Within r²SCAN+rVV10, tetragonal TbPO4 (100) grown on InSe (0001) (P6_3/mmc) is found to have a work of separation of 0.30 J m⁻², a smallest cross-interface atomic separation of 3.06 Å and an interface dipole Δ of -0.02 eV.
the cubic HoN (100)/rhombohedral ZnSnF6 (11-20) heterojunction was studied in r²SCAN+rVV10 with HSE06 band edges (remark: 4f levels left out), where its valence-band offset (HoN minus ZnSnF6) equals 5.34 eV and its conduction-band offset (HoN minus ZnSnF6) equals -0.16 eV.
Within r²SCAN+rVV10 with HSE06 band edges, RuAl (110) on top of LiF (001) is found to have a barrier height ΦBn of 6.34 eV.
a-SiO2/largely crystalline HfO2 with a dipole layer of mixed oxide, 75% Sc plus 25% Sm was studied in r2SCAN meta-GGA (remark: a learned potential made the glass), where its ΔVth equals -0.193 V, its added stack thickness Δt equals 2.278 Å and its formation energy per cation from the crystalline oxide equals 0.087 eV.
Within r²SCAN with HSE06 band edges, PtSn4/SiGe (001) (remark: this method failed its lab check) is found to have a barrier height ΦBn of 0.91 eV and a barrier height ΦBp of 0.13 eV.
Within r²SCAN+rVV10 with HSE06 band edges, P42/mnm TiO2(110) on F-43m AgI(110) is found to have a valence-band offset (TiO2 minus AgI) of -2.17 eV and a conduction-band offset (TiO2 minus AgI) of -1.07 eV.
Nb (110) on top of Zr-terminated SrZrO3 (101) was studied in r²SCAN+rVV10 (remark: this method failed a lab check: a work of adhesion's change between two substrates), where its work of separation equals 1.80 J m⁻², its work of adhesion (capped at twice the metal surface energy) equals 1.80 J m⁻² and its equilibrium wetting angle θeq equals 106 °.
Im-3m Mo(110) on F-43m GaP(110) was studied in r²SCAN+rVV10 (remark: this method failed a lab check: work of separation), where its work of separation equals 3.01 J m⁻².